V5Si3 (I4/mcm), (301) surface by r²SCAN → γ_surf 2.73 J/m²
Cs3K7BaSb4 (R3m), (02-21) surface by r²SCAN → γ_surf 0.25 J/m²
Ru2MgO6(210) (P42/mnm) by r²SCAN → γ_surf 1.31 J/m²
antiperovskite ZnFe3N(210) by r²SCAN → γ_surf 1.65 J/m²
Sc3Fe2RuGa9 (P4/mmm), (001) surface by r²SCAN → γ_surf 1.58 J/m²
Ni2TcB2(20-1) (C2/m), spin-paired calculation by r²SCAN → γ_surf 2.51 J/m²
AlCo8Si4(11-20) (R-3m) by r²SCAN → γ_surf 1.89 J/m²
ordered Hg0.5Cd0.5Ge0.5Si0.5P2(101) (I-4) by r²SCAN+rVV10 → γ_surf 0.87 J/m²